With AM05, we obtain for cubic LiPb₂O₆I [Fm-3m, No. 225] (+3% equibiaxial strain in (111), other strain components zero) an effective mass of electrons of 0.89 m₀.
Calculations on trigonal Ba₂CoCuO₆ [P-3m1, No. 164] (-4.5% [0001] uniaxial strain) with PBEsol (remark: doubtful) yield a strain averaged over the two transverse directions of 0.871 %.
With CHGNet 0.3.0 (machine-learned potential), we obtain for half-Heusler GdPtBi a volume of 26.2 Å3/atom.
With PBEsol, we obtain for monoclinic NbNiGe₂Si₂ [C2, No. 5] (at p = 5 GPa) an a-axis lattice constant of 4.624 angstrom, a unit-cell parameter b of 8.145 angstrom, a c lattice constant of 4.970 angstrom, a density ρ of 6.960 g/cm³, an average nearest-neighbor distance of 2.589 angstrom and a shortest bond length from Ge to its first coordination sphere of 2.575 angstrom.
Calculations on KSc3VP4 [P-43m] with PBEsol yield a density of states N(E) averaged over approximately E_F ± 0.2 eV of 1.091 states/eV per atom.
With PBE, we obtain for cubic NaPdIn [F-43m, No. 216] (at p = 1.5 GPa) a volume of 22.9 Å3/atom.
With MACE-MPA-0 (machine-learned potential), we obtain for ZrTiSi2 [Pmmm] a volume of 16.5 Å3/atom.
With WC, we obtain for trigonal PtCuSn₂ [P-3m1, No. 164] a ΔE_f of -0.27 eV/atom.
Calculations on trigonal ordered In₀.₅Sc₀.₅N [P3m1, No. 156] with PBEsol yield a modulus of rigidity (Hill average) of 47.06 GPa, an isotropic Young's modulus in the Voigt–Reuss–Hill (VRH) scheme of 126.9 GPa, a C11 of 224.9 GPa, a C12 of 124.2 GPa and a C13 of 106.5 GPa.
Calculations on tetragonal PbSnCdSe₃ [I4mm, No. 107] with PBEsol yield an a-axis lattice constant of 4.209 angstrom, a c lattice constant of 17.56 angstrom, a density ρ of 7.210 g/cm³, an average nearest-neighbor distance of 2.798 angstrom, a shortest bond length from Cd to its first coordination sphere of 2.741 angstrom and a longest Cd–neighbour distance in the first coordination sphere of 2.977 angstrom.
With HSE03, we obtain for rhombohedral Mg₂SnSiO₆ [R3, No. 146] a computed band gap E_g of 5.08 eV.
With SevenNet-0 (machine-learned potential), we obtain for Ru3Co6Ni5 [P3m1] a volume of 11.7 Å3/atom.
With PW91, we obtain for monoclinic CaTlGaN₂ [Cm, No. 8] (remark: doubtful: it includes the strain energy of another functional's geometry) a ΔE_f of -0.16 eV/atom.
With LDA, we obtain for rhombohedral Y₂Ni₂SiTe [R3m, No. 160] (biaxial ε_∥ = -2%, (0001) plane) a lattice strain Δd/d_0 of the (0001) planes of 2.387 %.
Calculations on Mo4AlCP2 [P-3m1] with r2SCAN yield a volume of 14.1 Å3/atom.
With MACE-MPA-0 (machine-learned potential), we obtain for Hf4CNS2 [P312] a ΔE_f of -1.48 eV/atom.